First-principles data

ordered Ba0.5Ca0.5Br2 [P2/c] by r2SCAN+rVV10 -> average Bader charge of Ba 1.58 e, average Bader charge of Ca 1.57 e, average Bader charge of Br -0.79 e
O8 Se2 Tl1 Y1 [C2/m] by DFT-r2SCAN -> average Bader charge of Tl 0.88 e, average Bader charge of Y 2.37 e, average Bader charge of Se 3.02 e, average Bader charge of O -1.16 e
LaMgPdZn2 [Imm2] by DFT-r2SCAN -> average Bader charge of La 1.48 e, average Bader charge of Mg 1.47 e, average Bader charge of Pd -1.53 e, average Bader charge of Zn -0.71 e
ZrZnAl4 [Cmmm] by DFT-r2SCAN -> average Bader charge of Zr 0.95 e, average Bader charge of Zn -0.61 e, average Bader charge of Al -0.08 e
intermetallic Ta2Rh3Pt3 [Pmmm] by DFT-r2SCAN -> average Bader charge of Ta 1.73 e, average Bader charge of Rh -0.39 e, average Bader charge of Pt -0.76 e
B1 Mg3 N3 [P6_3/m] by DFT-r2SCAN -> average Bader charge of Mg 1.70 e, average Bader charge of B 2.14 e, average Bader charge of N -2.42 e
cesium calcium bromide CsCaBr3 [I4/mcm] by r2SCAN+rVV10 -> average Bader charge of Cs 0.87 e, average Bader charge of Ca 1.56 e, average Bader charge of Br -0.81 e
As1 Br2 La2 [P-3m1] by r2SCAN+rVV10 -> average Bader charge of La 1.67 e, average Bader charge of As -1.84 e, average Bader charge of Br -0.75 e
intermetallic LaAgAu2Al2 [P-3m1] by DFT-r2SCAN -> average Bader charge of La 1.67 e, average Bader charge of Ag -0.40 e, average Bader charge of Au -2.14 e, average Bader charge of Al 1.51 e
intermetallic Ce3Cu4Sn4 [Immm] by DFT-r2SCAN -> average Bader charge of Ce 1.40 e, average Bader charge of Cu -0.32 e, average Bader charge of Sn -0.73 e
Sb3O7F [Cmmm] by DFT-r2SCAN -> average Bader charge of Sb 3.23 e, average Bader charge of O -1.27 e, average Bader charge of F -0.78 e
uranium copper antimonide UCuSb2 [P2_1/m] by DFT-r2SCAN -> average Bader charge of U 1.48 e, average Bader charge of Cu -0.13 e, average Bader charge of Sb -0.68 e